DFT results

TaWMo<sub>2</sub>S<sub>8</sub> (space group Pm), neutral vacancy on the S sublattice (site 5 of 8), calculated in a cell of 24 atoms by optB88-vdW -> density of states within about 0.4 eV of the Fermi level 0.333 states/eV per atom
PtNi<sub>2</sub>Si<sub>3</sub> (space group R3m) by v2-sregTM -> density of states within about 0.4 eV of the Fermi level 0.413 states/eV per atom
SrPd4Ag (space group F-43m) by OFR2 -> density of states within about 0.4 eV of the Fermi level 0.624 states/eV per atom
Nb<sub>2</sub>CSe<sub>2</sub>, N substituting for C in a sheet, 1 of 9 replaced by r2SCAN+SOC -> density of states within about 0.4 eV of the Fermi level 0.237 states/eV per atom
Ti<sub>3</sub>Zn<sub>3</sub>N (space group Fd-3m), S substituting for N, 1 of 4 replaced by DFT-PBEsol -> density of states within about 0.4 eV of the Fermi level 0.697 states/eV per atom
Ga<sub>5</sub>AlN<sub>5</sub>As (space group Cm), C substituting for N (site 3 of 5), 1 of 15 replaced by r2SCAN+D4 -> density of states within about 0.4 eV of the Fermi level 0.024 states/eV per atom
La<sub>2</sub>Ir<sub>2</sub>O<sub>7</sub> (space group Fd-3m), F substituting for O (next to 4 La), 1 of 28 replaced by r2SCAN+D3(BJ) -> density of states within about 0.4 eV of the Fermi level 0.396 states/eV per atom
Sc<sub>6</sub>Ru<sub>5</sub>Co (space group Immm), neutral Co antisite on the Ru site (site 2 of 3), calculated in a cell of 24 atoms by hybrid DFT (HSE06) -> density of states within about 0.4 eV of the Fermi level 0.476 states/eV per atom
TaNbW<sub>6</sub> (space group P4/mmm), neutral vacancy on the W sublattice (site 1 of 3), calculated in a cell of 32 atoms by DFT-PBEsol -> density of states within about 0.4 eV of the Fermi level 0.597 states/eV per atom
Nb<sub>4</sub>AlC<sub>2</sub>P (space group P-6m2), Si substituting for Al, 1 of 4 replaced by hybrid DFT (HSE06) -> density of states within about 0.4 eV of the Fermi level 0.304 states/eV per atom
Ti<sub>2</sub>NbRu<sub>6</sub>Al<sub>3</sub> (space group P-3m1), neutral Nb antisite on the Ru site (next to 4 Al, 3 Nb and 1 Ti), calculated in a cell of 36 atoms by DFT-PBEsol -> density of states within about 0.4 eV of the Fermi level 0.580 states/eV per atom
Mo<sub>2</sub>GeSi<sub>3</sub> (space group P4mm), Pb substituting for Ge, 1 of 4 replaced by hybrid DFT (HSE06) -> density of states within about 0.4 eV of the Fermi level 0.072 states/eV per atom
MoAl<sub>5</sub> (space group R-3c), Cd substituting for Mo, 1 of 8 replaced by DFT-PBEsol -> density of states within about 0.4 eV of the Fermi level 0.333 states/eV per atom
Zr2Ti4CrN7 (space group I4/mmm), V substituting for Ti (site 2 of 2), 25% V by DFT (r2SCAN) (remark: not the ground state) -> density of states within about 0.4 eV of the Fermi level 0.408 states/eV per atom, spin polarisation near the Fermi level 12.69 %, net spin moment of the cell 4.183 μB, largest spin moment on one atom 2.569 μB
ZrTaSe4 (space group P-3m1), Bi substituting for Se (next to 3 Ta), 1 in 16 by HISS -> density of states within about 0.4 eV of the Fermi level 0.287 states/eV per atom
NbCrN (space group P4/nmm), vanadium substituting for Nb, dopant: V, 25% by DFT-PBEsol -> density of states within about 0.4 eV of the Fermi level 0.462 states/eV per atom